Calculated properties

compound & system & theory & remark & result \\
\hline
F on O's site in amorphous In-Zn oxide (In:Zn = 5:1) & at an O site originally bonded to Zn at 1.97 Å, Zn at 2.01 Å, In at 2.16 Å, In at 2.18 Å & HSE06 & a learned potential made the glass; not checked against measurements; one site in one model & ΔE$_{rxn}$ of O vacancy filling (½F$_2$ reference, charge 0 → +1, E$_F$ = E$_C$, negative when favored) -5.44 eV; ΔE$_{rxn}$ of O vacancy filling (½F$_2$ reference, charge +2 → +1, E$_F$ = E$_C$, negative when favored) -4.16 eV \\
N on O's site in amorphous In-Ga-Zn oxide (In:Ga:Zn = 2:1:3) & at an O site originally bonded to Zn at 1.98 Å, Zn at 2.02 Å, In at 2.07 Å, In at 2.23 Å & HISS & a learned potential made the glass; not checked against measurements, and a related check on crystals missed; one site in one model & ΔE$_{rxn}$ of O vacancy filling (½N$_2$ reference, charge 0 → -1, E$_F$ = E$_C$, negative when favored) 0.11 eV; ΔE$_{rxn}$ of O vacancy filling (½N$_2$ reference, charge +2 → -1, E$_F$ = E$_C$, negative when favored) -1.80 eV \\
substitutional F at the O site in amorphous InGaZnO$_4$ quenched at 3 K/ps & at an O site originally bonded to Ga at 1.84 Å, In at 2.06 Å, In at 2.12 Å & HISS & a learned potential made the glass; not checked against measurements; one site in one model & ΔE$_{rxn}$ of O vacancy filling (½F$_2$ reference, charge 0 → +1, E$_F$ = E$_C$, negative when favored) -4.27 eV; ΔE$_{rxn}$ of O vacancy filling (½F$_2$ reference, charge +2 → +1, E$_F$ = E$_C$, negative when favored) -5.24 eV \\
O-site N dopant in amorphous InGaZnO (In/Ga/Zn = 3/2/1) & at an O site originally bonded to Ga at 1.88 Å, Zn at 2.15 Å, In at 2.17 Å, Ga at 2.25 Å & HISS & a learned potential made the glass; not checked against measurements, and a related check on crystals missed; one site in one model & ΔE$_{rxn}$ of O vacancy filling (½N$_2$ reference, charge 0 → -1, E$_F$ = E$_C$, negative when favored) -0.23 eV; ΔE$_{rxn}$ of O vacancy filling (½N$_2$ reference, charge +2 → -1, E$_F$ = E$_C$, negative when favored) -1.19 eV \\
N on O's site in amorphous Ga-Zn oxide (Ga:Zn = 1:2) & at an O site originally bonded to Ga at 1.82 Å, Zn at 1.92 Å, Zn at 1.99 Å & HSE06 (relaxed in HSE06) & a learned potential made the glass; not checked against measurements, and a related check on crystals missed; one site in one model & ΔE$_{rxn}$ of O vacancy filling (½N$_2$ reference, charge 0 → -1, E$_F$ = E$_C$, negative when favored) -0.18 eV; ΔE$_{rxn}$ of O vacancy filling (½N$_2$ reference, charge +2 → -1, E$_F$ = E$_C$, negative when favored) -1.56 eV \\
O-site Cl dopant in amorphous InGaZnO (In/Ga/Zn = 3/1/1) & at an O site originally bonded to Zn at 2.07 Å, In at 2.12 Å, In at 2.16 Å, In at 2.22 Å & r²SCAN & a learned potential made the glass; not checked against measurements; one site in one model & ΔE$_{rxn}$ of O vacancy filling (½Cl$_2$ reference, charge 0 → +1, E$_F$ = E$_C$, negative when favored) -2.12 eV; ΔE$_{rxn}$ of O vacancy filling (½Cl$_2$ reference, charge +2 → +1, E$_F$ = E$_C$, negative when favored) -1.83 eV \\
O-site N dopant in amorphous InGaZnO (In/Ga/Zn = 5/1/6) & at an O site originally bonded to Zn at 1.99 Å, In at 2.05 Å, Zn at 2.12 Å, In at 2.31 Å & DD-PBE0 & a learned potential made the glass; not checked against measurements, and a related check on crystals missed; one site in one model & ΔE$_{rxn}$ of O vacancy filling (½N$_2$ reference, charge 0 → -1, E$_F$ = E$_C$, negative when favored) 1.08 eV; ΔE$_{rxn}$ of O vacancy filling (½N$_2$ reference, charge +2 → -1, E$_F$ = E$_C$, negative when favored) -0.03 eV \\
substitutional fluorine impurity (F_O) in amorphous In$_2$O$_3$ & at an O site originally bonded to In at 2.09 Å, In at 2.14 Å, In at 2.17 Å & DD-PBE0 & a learned potential made the glass; not checked against measurements; one site in one model & ΔE$_{rxn}$ of O vacancy filling (½F$_2$ reference, charge +2 → +1, E$_F$ = E$_C$, negative when favored) -3.41 eV \\
N on O's site in amorphous In-Ga-Zn oxide (In:Ga:Zn = 1:2:1) & at an O site originally bonded to Ga at 1.84 Å, Ga at 1.87 Å, Zn at 2.33 Å & DD-PBE0 & a learned potential made the glass; not checked against measurements, and a related check on crystals missed; one site in one model & ΔE$_{rxn}$ of O vacancy filling (½N$_2$ reference, charge 0 → -1, E$_F$ = E$_C$, negative when favored) -0.04 eV; ΔE$_{rxn}$ of O vacancy filling (½N$_2$ reference, charge +2 → -1, E$_F$ = E$_C$, negative when favored) -1.07 eV \\
N on O's site in amorphous In-Ga-Zn oxide (In:Ga:Zn = 4:2:3) & at an O site originally bonded to Ga at 1.89 Å, Ga at 1.92 Å, In at 2.29 Å, In at 2.30 Å & DD-PBE0 & a learned potential made the glass; not checked against measurements, and a related check on crystals missed; one site in one model & ΔE$_{rxn}$ of O vacancy filling (½N$_2$ reference, charge 0 → -1, E$_F$ = E$_C$, negative when favored) -0.84 eV; ΔE$_{rxn}$ of O vacancy filling (½N$_2$ reference, charge +2 → -1, E$_F$ = E$_C$, negative when favored) -0.59 eV \\
substitutional nitrogen impurity (N_O) in amorphous Ga$_2$O$_3$ & at an O site originally bonded to Ga at 1.81 Å, Ga at 1.87 Å, Ga at 1.92 Å & HSE06 (relaxed in HSE06) & a learned potential made the glass; not checked against measurements, and a related check on crystals missed; one site in one model & ΔE$_{rxn}$ of O vacancy filling (½N$_2$ reference, charge 0 → -1, E$_F$ = E$_C$, negative when favored) -0.98 eV; ΔE$_{rxn}$ of O vacancy filling (½N$_2$ reference, charge +2 → -1, E$_F$ = E$_C$, negative when favored) -2.17 eV \\
O-site F dopant in amorphous InGaZnO (In/Ga/Zn = 2/1/1) & at an O site originally bonded to Zn at 1.98 Å, In at 2.07 Å, In at 2.15 Å, In at 2.28 Å & HSE06 & a learned potential made the glass; not checked against measurements; one site in one model & ΔE$_{rxn}$ of O vacancy filling (½F$_2$ reference, charge 0 → +1, E$_F$ = E$_C$, negative when favored) -3.99 eV; ΔE$_{rxn}$ of O vacancy filling (½F$_2$ reference, charge +2 → +1, E$_F$ = E$_C$, negative when favored) -4.32 eV \\
Cl_O defect in a-In-Zn-O (In/Zn = 1/2) & at an O site originally bonded to Zn at 1.92 Å, Zn at 1.99 Å, Zn at 2.08 Å, In at 2.10 Å & HSE06 (relaxed in HSE06) & a learned potential made the glass; not checked against measurements; one site in one model & ΔE$_{rxn}$ of O vacancy filling (½Cl$_2$ reference, charge 0 → +1, E$_F$ = E$_C$, negative when favored) -1.33 eV; ΔE$_{rxn}$ of O vacancy filling (½Cl$_2$ reference, charge +2 → +1, E$_F$ = E$_C$, negative when favored) -1.09 eV \\
Cl on O's site in amorphous In-Zn oxide (In:Zn = 1:3) & at an O site originally bonded to Zn at 2.02 Å, In at 2.11 Å, In at 2.11 Å, In at 2.45 Å & DD-PBE0 & a learned potential made the glass; not checked against measurements; one site in one model & ΔE$_{rxn}$ of O vacancy filling (½Cl$_2$ reference, charge 0 → +1, E$_F$ = E$_C$, negative when favored) -1.23 eV; ΔE$_{rxn}$ of O vacancy filling (½Cl$_2$ reference, charge +2 → +1, E$_F$ = E$_C$, negative when favored) -0.90 eV \\
Cl on O's site in amorphous In-Ga-Zn oxide (In:Ga:Zn = 1:1:2) & mean over sites & r²SCAN & a learned potential made the glass; not checked against measurements; the sites that gave a value needn't be typical & ΔE$_{rxn}$ of O vacancy filling (½Cl$_2$ reference, charge 0 → +1, E$_F$ = E$_C$, negative when favored) -2.04 eV \\
F_O defect in a-Ga-Zn-O (Ga/Zn = 1/5) & mean over 3 sites with 1 Ga + 2 Zn around the replaced O & HSE06 & a learned potential made the glass; not checked against measurements & ΔE$_{rxn}$ of O vacancy filling (½F$_2$ reference, charge 0 → +1, E$_F$ = E$_C$, negative when favored) -4.07 eV; ΔE$_{rxn}$ of O vacancy filling (½F$_2$ reference, charge +2 → +1, E$_F$ = E$_C$, negative when favored) -4.63 eV \\
F on O's site in amorphous In-Ga oxide (In:Ga = 1:2) & at an O site originally bonded to Ga at 1.78 Å, In at 2.05 Å, In at 2.12 Å & r²SCAN & a learned potential made the glass; not checked against measurements; one site in one model & ΔE$_{rxn}$ of O vacancy filling (½F$_2$ reference, charge 0 → +1, E$_F$ = E$_C$, negative when favored) -4.32 eV; ΔE$_{rxn}$ of O vacancy filling (½F$_2$ reference, charge +2 → +1, E$_F$ = E$_C$, negative when favored) -5.49 eV \\
F_O defect in a-In-Ga-O (In/Ga = 2/1) & at an O site originally bonded to Ga at 1.92 Å, Ga at 1.93 Å, In at 2.12 Å, In at 2.17 Å & HSE06 (relaxed in HSE06) & a learned potential made the glass; not checked against measurements; one site in one model & ΔE$_{rxn}$ of O vacancy filling (½F$_2$ reference, charge 0 → +1, E$_F$ = E$_C$, negative when favored) -4.80 eV; ΔE$_{rxn}$ of O vacancy filling (½F$_2$ reference, charge +2 → +1, E$_F$ = E$_C$, negative when favored) -4.38 eV \\
O-site F dopant in amorphous InGaZnO (In/Ga/Zn = 1/3/6) & at an O site originally bonded to Ga at 1.83 Å, Zn at 1.94 Å, Zn at 1.94 Å, Zn at 2.40 Å & r²SCAN & a learned potential made the glass; not checked against measurements; one site in one model & ΔE$_{rxn}$ of O vacancy filling (½F$_2$ reference, charge 0 → +1, E$_F$ = E$_C$, negative when favored) -4.39 eV; ΔE$_{rxn}$ of O vacancy filling (½F$_2$ reference, charge +2 → +1, E$_F$ = E$_C$, negative when favored) -4.48 eV \\
N_O defect in a-In-Zn-O (In/Zn = 1/5) & at an O site originally bonded to Zn at 1.93 Å, Zn at 1.99 Å, Zn at 2.04 Å, Zn at 2.07 Å & HSE06 (relaxed in HSE06) & a learned potential made the glass; not checked against measurements, and a related check on crystals missed; one site in one model & ΔE$_{rxn}$ of O vacancy filling (½N$_2$ reference, charge 0 → -1, E$_F$ = E$_C$, negative when favored) 0.91 eV; ΔE$_{rxn}$ of O vacancy filling (½N$_2$ reference, charge +2 → -1, E$_F$ = E$_C$, negative when favored) 1.75 eV \\
O-site F dopant in amorphous InGaZnO (In/Ga/Zn = 5/1/3) & at an O site originally bonded to Ga at 1.85 Å, Zn at 1.94 Å, Zn at 1.95 Å & HSE06 (relaxed in HSE06) & a learned potential made the glass; not checked against measurements; one site in one model & ΔE$_{rxn}$ of O vacancy filling (½F$_2$ reference, charge 0 → +1, E$_F$ = E$_C$, negative when favored) -4.48 eV; ΔE$_{rxn}$ of O vacancy filling (½F$_2$ reference, charge +2 → +1, E$_F$ = E$_C$, negative when favored) -4.30 eV \\
Cl_O defect in a-In-Zn-O (In/Zn = 2/1) & at an O site originally bonded to Zn at 1.96 Å, Zn at 2.04 Å, In at 2.13 Å, In at 2.20 Å & HISS & a learned potential made the glass; not checked against measurements; one site in one model & ΔE$_{rxn}$ of O vacancy filling (½Cl$_2$ reference, charge 0 → +1, E$_F$ = E$_C$, negative when favored) -1.78 eV; ΔE$_{rxn}$ of O vacancy filling (½Cl$_2$ reference, charge +2 → +1, E$_F$ = E$_C$, negative when favored) -1.82 eV \\
N on O's site in amorphous Ga-Zn oxide (Ga:Zn = 2:1) & at an O site originally bonded to Ga at 1.81 Å, Ga at 1.88 Å, Zn at 1.99 Å & HISS & a learned potential made the glass; not checked against measurements, and a related check on crystals missed; one site in one model & ΔE$_{rxn}$ of O vacancy filling (½N$_2$ reference, charge 0 → -1, E$_F$ = E$_C$, negative when favored) -0.66 eV; ΔE$_{rxn}$ of O vacancy filling (½N$_2$ reference, charge +2 → -1, E$_F$ = E$_C$, negative when favored) -1.47 eV \\
F_O defect in a-In-Ga-O (In/Ga = 1/5) & at an O site originally bonded to Ga at 1.82 Å, Ga at 1.85 Å, In at 2.13 Å & HSE06 & a learned potential made the glass; not checked against measurements; one site in one model & ΔE$_{rxn}$ of O vacancy filling (½F$_2$ reference, charge 0 → +1, E$_F$ = E$_C$, negative when favored) -3.91 eV; ΔE$_{rxn}$ of O vacancy filling (½F$_2$ reference, charge +2 → +1, E$_F$ = E$_C$, negative when favored) -5.79 eV \\
F_O defect in a-Ga-Zn-O (Ga/Zn = 5/1) & at an O site originally bonded to Ga at 1.81 Å, Ga at 1.87 Å, Ga at 1.96 Å & HSE06 (relaxed in HSE06) & a learned potential made the glass; not checked against measurements; one site in one model & ΔE$_{rxn}$ of O vacancy filling (½F$_2$ reference, charge 0 → +1, E$_F$ = E$_C$, negative when favored) -3.51 eV; ΔE$_{rxn}$ of O vacancy filling (½F$_2$ reference, charge +2 → +1, E$_F$ = E$_C$, negative when favored) -5.26 eV \\
O-site N dopant in amorphous InGaZnO (In/Ga/Zn = 4/1/1) & at an O site originally bonded to In at 2.14 Å, In at 2.18 Å, In at 2.24 Å, In at 2.40 Å & r²SCAN & a learned potential made the glass; not checked against measurements, and a related check on crystals missed; one site in one model & ΔE$_{rxn}$ of O vacancy filling (½N$_2$ reference, charge 0 → -1, E$_F$ = E$_C$, negative when favored) 0.84 eV; ΔE$_{rxn}$ of O vacancy filling (½N$_2$ reference, charge +2 → -1, E$_F$ = E$_C$, negative when favored) 0.85 eV \\
N_O defect in a-In-Zn-O (In/Zn = 1/1) & mean over sites & r²SCAN & a learned potential made the glass; not checked against measurements, and a related check on crystals missed & ΔE$_{rxn}$ of O vacancy filling (½N$_2$ reference, charge 0 → -1, E$_F$ = E$_C$, negative when favored) 1.04 eV; ΔE$_{rxn}$ of O vacancy filling (½N$_2$ reference, charge +2 → -1, E$_F$ = E$_C$, negative when favored) 1.74 eV \\
F on O's site in amorphous In-Ga oxide (In:Ga = 1:1) & at an O site originally bonded to In at 2.05 Å, In at 2.06 Å, In at 2.09 Å & DD-PBE0 & a learned potential made the glass; not checked against measurements; one site in one model & ΔE$_{rxn}$ of O vacancy filling (½F$_2$ reference, charge 0 → +1, E$_F$ = E$_C$, negative when favored) -3.47 eV; ΔE$_{rxn}$ of O vacancy filling (½F$_2$ reference, charge +2 → +1, E$_F$ = E$_C$, negative when favored) -5.53 eV \\
Cl on O's site in amorphous In-Ga-Zn oxide (In:Ga:Zn = 2:3:1) & at an O site originally bonded to Ga at 1.94 Å, Ga at 2.06 Å, In at 2.23 Å, In at 2.37 Å & r²SCAN & a learned potential made the glass; not checked against measurements; one site in one model & ΔE$_{rxn}$ of O vacancy filling (½Cl$_2$ reference, charge 0 → +1, E$_F$ = E$_C$, negative when favored) -2.44 eV; ΔE$_{rxn}$ of O vacancy filling (½Cl$_2$ reference, charge +2 → +1, E$_F$ = E$_C$, negative when favored) -1.99 eV \\
F_O defect in a-In-Ga-O (In/Ga = 3/1) & at an O site originally bonded to Ga at 1.89 Å, Ga at 1.98 Å, In at 2.15 Å, In at 2.45 Å & r²SCAN & a learned potential made the glass; not checked against measurements; one site in one model & ΔE$_{rxn}$ of O vacancy filling (½F$_2$ reference, charge 0 → +1, E$_F$ = E$_C$, negative when favored) -5.34 eV; ΔE$_{rxn}$ of O vacancy filling (½F$_2$ reference, charge +2 → +1, E$_F$ = E$_C$, negative when favored) -3.46 eV \\
O-site F dopant in amorphous InGaZnO (In/Ga/Zn = 10/1/1) & at an O site originally bonded to In at 2.11 Å, In at 2.18 Å, In at 2.20 Å, In at 2.44 Å & HSE06 (relaxed in HSE06) & a learned potential made the glass; not checked against measurements; one site in one model & ΔE$_{rxn}$ of O vacancy filling (½F$_2$ reference, charge 0 → +1, E$_F$ = E$_C$, negative when favored) -4.84 eV \\
N on O's site in amorphous In-Ga-Zn oxide (In:Ga:Zn = 1:3:2) & at an O site originally bonded to Ga at 1.89 Å, Zn at 1.99 Å, Zn at 1.99 Å, Zn at 2.00 Å & HISS & a learned potential made the glass; not checked against measurements, and a related check on crystals missed; one site in one model & ΔE$_{rxn}$ of O vacancy filling (½N$_2$ reference, charge 0 → -1, E$_F$ = E$_C$, negative when favored) -0.54 eV; ΔE$_{rxn}$ of O vacancy filling (½N$_2$ reference, charge +2 → -1, E$_F$ = E$_C$, negative when favored) -0.99 eV \\